First-principles data

YScIn₂N₄ (Pmm2); PBE (remark: doubtful: it includes the strain energy of another functional's geometry); formation energy per atom -0.71 eV/atom
ScGa2In3N6 (C2/m); PET-OMAD-S+D3(BJ) (machine-learned potential); formation energy per atom -0.39 eV/atom
CdZnNb2O7 (C2); PBE; formation energy per atom -2.14 eV/atom
Y₂Sc₂InN₅ (R3m); PET-MAD-S 1.6 (machine-learned potential); formation energy per atom -1.65 eV/atom
In₆SbAs₅ (P31m); PBE (remark: doubtful: it includes the strain energy of another functional's geometry); formation energy per atom -0.21 eV/atom
Ag₂MgGeTeS₃ (Cc); PBEsol; formation energy per atom -0.44 eV/atom
Ca₂OsH₆ (Fm3̄m); PBE; formation energy per atom -0.60 eV/atom
ilmenite-type magnesium metasilicate; SevenNet-l3i5 (machine-learned potential); formation energy per atom -2.69 eV/atom [lab value: formation enthalpy -1509 kJ/mol (akimotoite, 298 K)]
ZrSnS₄ (P2/m), two-dimensional structure, 1-layer-thick film; r2SCAN (remark: doubtful: it includes the strain energy of another functional's geometry); formation energy per atom -1.08 eV/atom
CsRbH₂ (R3̄m); PBEsol; formation energy per atom -0.19 eV/atom
TiIrO4 (Cmmm); vdW-DF-cx; formation energy per atom -2.08 eV/atom
Pd₃Au₂CuSn₆ (P3̄m1); PBE; formation energy per atom -0.33 eV/atom
Hf₂NbTi₂C₅ (Imm2); MACE-MPA-0 (machine-learned potential); formation energy per atom -0.85 eV/atom
Ag₂PAs₂Br (Pmn2₁); PET-OMat-S (machine-learned potential); formation energy per atom 0.05 eV/atom
CdSnPbCl6 (P312); PBEsol; formation energy per atom -1.06 eV/atom
nickel thiophosphate (C2/m), two-dimensional structure, 1-layer-thick film; SevenNet-0 (machine-learned potential) (remark: not the ground state; doubtful: it includes the strain energy of another functional's geometry); formation energy per atom -0.22 eV/atom